DFT results

Formula & Symmetry & System & Theory & Remark & Result \\
\hline
tetragonal Mn$_{2}$Ti$_{3}$ & #123 & Mn-site Cd (CdMn) (site 1 of 2), 1-in-16 replacement & r2SCAN & doubtful: the cells may be in different spin or electronic states, so their differences needn't come from the stated change & average DOS within approximately ±0.4 eV of the Fermi level 1.000 states/eV per atom; DOS spin polarization near E$_{F}$ -33.27 %; total magnetic moment per cell 13.68 Bohr magnetons \\
Ta3Nb5W6 & Amm2 & - & PET-MAD-S 1.6 (machine-learned potential) & - & ΔE$_{f}$ -0.04 eV atom⁻¹ \\
BaAuAl6 & P4/mmm & neutral Al vacancy (9-fold site), 32-atom cell & PBEsol & - & average DOS within approximately ±0.4 eV of the Fermi level 0.294 states/eV per atom \\
ScGaN2 & Cm & (010) surface, 5.1 Å film & HISS & - & IP 5.27 eV \\
tetragonal Ag$_{3}$Sn & #139 & (1 0 0) facet, 4.2 Å thick film & HSE06 & doubtful: the k-mesh, or the interpolation on it, may be too coarse & average DOS within approximately ±0.2 eV of the Fermi level 0.424 states/eV per atom \\
tetragonal CdLiPSe$_{4}$ & #82 & Li-site Zn (ZnLi), 1-in-5 replacement & PBEsol & - & ΔE$_{sub}$ 1.95 eV \\
tetragonal AlGa$_{4}$Mn & #140 & neutral O interstitial defect ($\mathrm{O_{i}}$), 24-site supercell & LDA & - & average DOS within approximately ±0.4 eV of the Fermi level 0.595 states/eV per atom; DOS spin polarization near E$_{F}$ -9.06 %; max. atomic spin moment m$_{s}$ 1.004 Bohr magnetons \\
rhombohedral NbS$_{8}$Zr$_{3}$ & #166 & - & HSE12s & - & computed electronic band gap 0.00 eV \\